Q: What does PET-OMat-S (machine-learned potential) give for neutral copper on the nickel site in tetragonal NiCu<sub>2</sub>Si in I-4m2, No. 119 (32-site supercell, all Δμ = 0 relative to the elemental phases)?
A: The E<sub>form</sub> is 0.6 eV.

Task: estimate the rev-vdW-DF2 result for a neutral Se vacancy (next to 1 Mo and 2 V) in Mo3VS6Se2 in Pm (24-atom cell, from the pure elements) (remark: doubtful: it includes the strain energy of another functional's geometry).
Answer: E<sub>form</sub> 2.2 eV

Q: What does MS0 give for the neutral silicon vacancy in hexagonal YAuSi in P6<sub>3</sub>mc, No. 186 (24-site supercell, all Δμ = 0 relative to the elemental phases)?
A: The E<sub>form</sub> is 1.8 eV.

Task: estimate the DFT-PBEsol result for the neutral nitrogen vacancy (site 5 of 7) in monoclinic Ga<sub>4</sub>Al<sub>3</sub>N<sub>7</sub> in Cm, No. 8 (28-site supercell, all Δμ = 0 relative to the elemental phases).
Answer: E<sub>form</sub> 4.1 eV

Q: What does hybrid DFT (HSE06) give for the neutral calcium vacancy in tetragonal Ca<sub>2</sub>CuGa<sub>3</sub>Al<sub>4</sub> in P-4m2, No. 115 (30-site supercell, all Δμ = 0 relative to the elemental phases) (remark: doubtful: it includes the strain energy of another functional's geometry)?
A: The E<sub>form</sub> is 2.7 eV.

Q: What does hybrid DFT (HSE06) give for a neutral hydrogen interstitial in trigonal NbWCo<sub>4</sub> in P-3m1, No. 164 (36-site supercell, all Δμ = 0 relative to the elemental phases) (remark: doubtful: it includes the strain energy of another functional's geometry)?
A: The E<sub>form</sub> is 0.0 eV.

Q: What does MS-B86bl give for the neutral silicon vacancy (10-fold site) in orthorhombic TiTaNi<sub>2</sub>Si<sub>2</sub> in Amm2, No. 38 (24-site supercell, all Δμ = 0 relative to the elemental phases) (remark: doubtful: it includes the strain energy of another functional's geometry)?
A: The E<sub>form</sub> is 2.1 eV.

Task: estimate the SevenNet-l3i5 (machine-learned potential) result for a neutral Mg vacancy (next to 5 Mg, 8 Ni and 1 Sc) in Mg3ScNi4 in P4/mmm (32-atom cell, from the pure elements).
Answer: E<sub>form</sub> 2.0 eV

Task: estimate the r2SCAN+D3(BJ) result for the neutral germanium vacancy (site 1 of 2) in monoclinic ZrTiGe<sub>4</sub>O<sub>12</sub> in C2, No. 5 (36-site supercell, all Δμ = 0 relative to the elemental phases).
Answer: E<sub>form</sub> 10.3 eV

Task: estimate the hybrid DFT (HSE06) result for neutral gallium on the scandium site in monoclinic Sc<sub>2</sub>In<sub>3</sub>GaN<sub>6</sub> in C2/m, No. 12 (36-site supercell, all Δμ = 0 relative to the elemental phases) (remark: doubtful: it includes the strain energy of another functional's geometry).
Answer: E<sub>form</sub> 4.1 eV

Task: estimate the DFT (r2SCAN) result for the neutral potassium vacancy (10-fold site) in tetragonal K<sub>3</sub>OBr in P4/mbm, No. 127 (30-site supercell, all Δμ = 0 relative to the elemental phases).
Answer: E<sub>form</sub> 2.0 eV

Q: What does DFT (r2SCAN) give for the neutral magnesium vacancy (4-fold site) in tetragonal Mg<sub>3</sub>BN<sub>3</sub> in P4/mmm, No. 123 (56-site supercell, all Δμ = 0 relative to the elemental phases)?
A: The E<sub>form</sub> is 4.8 eV.

Q: What does DFT (r2SCAN) give for neutral gallium on the platinum site (next to 2 Ga) in orthorhombic Sr<sub>4</sub>Pt<sub>3</sub>Ga in Pmm2, No. 25 (32-site supercell, all Δμ = 0 relative to the elemental phases)?
A: The E<sub>form</sub> is 1.2 eV.

Task: estimate the PET-OMat-S (machine-learned potential) result for neutral niobium on the nickel site in tetragonal Nb<sub>2</sub>PtNi in I4/mmm, No. 139 (36-site supercell, all Δμ = 0 relative to the elemental phases).
Answer: E<sub>form</sub> 1.2 eV

Task: estimate the HSE06+D3(BJ) result for the neutral hafnium vacancy (next to 6 Se) in monoclinic Hf<sub>3</sub>Se<sub>4</sub>Te<sub>2</sub> in C2/m, No. 12 (27-site supercell, all Δμ = 0 relative to the elemental phases) (remark: doubtful: it includes the strain energy of another functional's geometry).
Answer: E<sub>form</sub> 7.9 eV

Q: What does DFT (LDA) give for the neutral sulfur vacancy (site 1 of 3) in monoclinic Mg<sub>2</sub>Zn<sub>4</sub>S<sub>3</sub>Se<sub>3</sub> in Cm, No. 8 (24-site supercell, all Δμ = 0 relative to the elemental phases) (remark: doubtful: it includes the strain energy of another functional's geometry)?
A: The E<sub>form</sub> is 4.0 eV.

Task: estimate the DFT (r2SCAN) result for a neutral hydrogen interstitial in hexagonal Zr<sub>4</sub>SnC<sub>2</sub>Sb in P-6m2, No. 187 (32-site supercell, all Δμ = 0 relative to the elemental phases).
Answer: E<sub>form</sub> 0.4 eV

Q: What does DFT-PBEsol give for the neutral sulfur vacancy (next to 1 Ta and 2 W) in a sheet of Ta<sub>2</sub>W<sub>2</sub>MoS<sub>10</sub> (30-site supercell, all Δμ = 0 relative to the elemental phases)?
A: The E<sub>form</sub> is 3.2 eV.

Task: estimate the r2SCAN+SOC result for the neutral indium vacancy in tetragonal Sc<sub>6</sub>ZnIn in P4/mmm, No. 123 (32-site supercell, all Δμ = 0 relative to the elemental phases) (remark: doubtful: it includes the strain energy of another functional's geometry).
Answer: E<sub>form</sub> 4.1 eV

Q: What does MACE-MPA-0+D3(BJ) (machine-learned potential) give for neutral interstitial germanium in hexagonal Ge<sub>3</sub>SiC<sub>4</sub> in P-6m2, No. 187 (32-site supercell, all Δμ = 0 relative to the elemental phases)?
A: The E<sub>form</sub> is -3.1 eV.

Q: What does SevenNet-0 (machine-learned potential) give for neutral magnesium on the indium site (4-fold site) in rhombohedral MgSnIn<sub>4</sub>Se<sub>8</sub> in R3m, No. 160 (28-site supercell, all Δμ = 0 relative to the elemental phases)?
A: The E<sub>form</sub> is -1.2 eV.

Q: What does DFT-PBEsol give for the neutral tin vacancy (site 2 of 4) in triclinic Sn<sub>2</sub>Ge<sub>5</sub> in P1, No. 1 (Sn-rich limit, 28-atom supercell)?
A: The E<sub>form</sub> is 2.1 eV.

Task: estimate the PET-OMat-S (machine-learned potential) result for the neutral manganese vacancy in cubic MnCo<sub>3</sub>Se<sub>4</sub> in P-43m, No. 215 (32-site supercell, all Δμ = 0 relative to the elemental phases).
Answer: E<sub>form</sub> 1.5 eV

Q: What does r2SCAN+rVV10 give for a neutral Co vacancy in Mg4Co in I4/m (60-atom cell, Co-rich) (remark: doubtful: it includes the strain energy of another functional's geometry)?
A: The E<sub>form</sub> is -1.3 eV.